[HSE06 + one-dimensional multiphonon theory] diamond cubic Si in Fd-3m, Pt on Si's site next to Se on Si's site, net spin 1 μB at charge +1 and 2 μB at charge 0 (remark: the spin is unsure; from an extrapolated curve; other routes probably dominate; such values missed their lab check badly, and real capture can be far faster): direct nonradiative multiphonon hole capture cross section at T = 150 K, initial charge state 0 = 1.1e-24 cm², direct nonradiative multiphonon hole capture cross section at T = 450 K, initial charge state 0 = 3.9e-20 cm², nonradiative hole capture coefficient at 300 K, direct multiphonon emission, for a centre initially in charge state 0 = 1.1e-14 cm³/s, E_a of the hole-capture cross-section σ_p(T) around 300 K (initial charge state q = 0) = 0.26 eV